First-principles data

Q: What does RPBE on rescaled rev-vdW-DF2 geometries give for out-diffusion of hydrogen at the (100) face of tungsten (1.2 H atoms/nm², from the most stable subsurface site within 2.15 Å of the surface to the most stable surface site) (remark: the same calculation in rev-vdW-DF2 missed its lab check)?
A: The overall activation energy (no ZPE) is 0.00 eV.

Task: estimate the r²SCAN+rVV10 on rescaled rev-vdW-DF2 geometries result for inward diffusion of F at the Si-terminated IrSi(011) surface (axes b < a < c, the most weakly bound atom of an adsorbed layer of 5.1 F atoms/nm² (4 per cell), with the others left on the surface, from its most stable site up to 2.15 Å deep to that 2.15 to 4.3 Å deep) (remark: not checked against measurements; a host atom moved far off its site; a whole plane shifted sideways, so it may depend on the slab's size).
Answer: overall activation energy (no ZPE) 1.75 eV

Q: What does BEEF-vdW on rescaled rev-vdW-DF2 geometries give for O migration (outward) at NiAl(100) (Al termination) (1.5 O atoms/nm², from the most stable subsurface site within 2.15 Å of the surface to the most stable surface site) (remark: not checked against measurements; run without spin, though it may be magnetic)?
A: The overall activation energy (no ZPE) is 0.62 eV.

Q: What does rev-vdW-DF2 give for O out-diffusion at the stepped Rh(211) surface (O_sub → O_ads between lowest-energy sites, starting depth ≤ 2.15 Å, weakest-bound of 7 adatoms per cell (9.9 nm⁻²), the rest coadsorbed) (remark: not checked against measurements; metastable, as a structure with another adatom moved lies lower; the saddle leads to a state with another adatom moved)?
A: The overall activation energy (no ZPE) is 0.00 eV.

Task: estimate the r²SCAN+rVV10 result for the ligand transfer F* + SnCl4 → Cl* + SnFCl3, which hands Cl to a top Zn atom (originally bonded to 5 F) on ZnF₂ surface with (110) orientation (1.65 nm² slab cell) (remark: this method missed its lab check on barriers; a higher saddle may lie on the way; the product has a lower form).
Answer: overall activation barrier including product desorption (maximum energy increase from any state to a subsequent one) 2.51 eV

Task: estimate the RPBE//r²SCAN+rVV10 result for the reaction O-H* + Co(MeCp)2 → O-Co(MeCp)* + MeCpH (first ligand exchange) on hydroxylated α-cristobalite SiO₂(101) with 4.9 single silanols per nm² (in-plane supercell area 1.63 nm²) (remark: r2SCAN+rVV10 missed its lab check on barriers; a spin crossing wasn't calculated; its electronic state is in doubt).
Answer: effective energy barrier including the desorption step (largest climb from any state to any later state) 1.48 eV

Task: estimate the BEEF-vdW on rescaled rev-vdW-DF2 geometries result for inward diffusion of H at the Co/Si-terminated CoSi2(110) surface (the most weakly bound atom of an adsorbed layer of 9.9 H atoms/nm² (8 per cell), with the others left on the surface, from its most stable site up to 2.15 Å deep to that 2.15 to 4.3 Å deep) (remark: not checked against measurements).
Answer: overall activation energy (no ZPE) 0.26 eV

Q: What does ωB97M-V//r²SCAN+rVV10 give for the ligand transfer F* + AlCl3 → Cl* + AlFCl2, which hands Cl to a top Ga atom (originally bonded to 3 F and 2 O) on fluorine-passivated β-Ga₂O₃(010) with 11.6 fluorine atoms per nm² (1.37 nm² slab cell) (remark: r2SCAN+rVV10 missed its lab check on barriers; a higher saddle may lie on the way; a more strongly bound state lies off this path; the surface is metastable, as it has a lower form)?
A: The overall activation barrier including product desorption (maximum energy increase from any state to a subsequent one) is 1.97 eV.